First-principles data

| crystal | system | functional | remark | lower limit of log10(uptake rate on TiN(100) / uptake rate on SiO<sub>2</sub>) at 150 °C | lower limit of log10(uptake rate on TiN(100) / uptake rate on SiO<sub>2</sub>) at 250 °C | lower limit of log10(uptake rate on TiN(100) / uptake rate on SiO<sub>2</sub>) at 350 °C | upper limit of the base-10 logarithm of the uptake rate on TiN(100) relative to SiO<sub>2</sub> at 150 °C | upper limit of the base-10 logarithm of the uptake rate on TiN(100) relative to SiO<sub>2</sub> at 250 °C | upper limit of the base-10 logarithm of the uptake rate on TiN(100) relative to SiO<sub>2</sub> at 350 °C |
|---|---|---|---|---|---|---|---|---|---|
| bare TiN(100) versus amorphous SiO2 with 4.1 OH per nm² | initial uptake of tricarbonyl(trimethylenemethane)ruthenium after the inhibitor aniline (100 Pa; a layer with a one-molecule gap in each cell wherever it stays), precursor at 10 Pa | transition-state theory on r²SCAN+rVV10 (no better than guessing on published processes) | this method missed its lab check on sticking probabilities; first steps on ideal surfaces, not a film's selectivity; one patch of a glass that a learned potential made; the limits are for a further step that takes 1 s or no time; the reference surface relaxed to a lower form; the slab has a lower form; this approach missed its lab check on selectivity; uptake on TiN(100) is rough | -11.4 | -11.5 | -11.5 | -1.3 | 0.3 | 2.2 |